Q: What does LAK on r2SCAN geometries give for an O atom (bonded to 2 Ga and 1 Zn; 3.14 Å from the defect) at interstitial H (charge -1; as a hydroxyl; nearest metals Zn at 2.3 Å, In at 2.4 Å, Zn at 2.4 Å, Zn at 2.5 Å and Zn at 2.8 Å) in non-crystalline InGaZnO₄ (remark: such values missed their lab check; a learned potential made the glass; it may ionize in a larger cell; metals trap two of the electrons, and in HSE06 such forms are almost never as stable as charge +1; includes a lasting rearrangement of the glass)?
A: The nuclear quadrupole coupling constant C_Q of ¹⁷O is 3.92 MHz.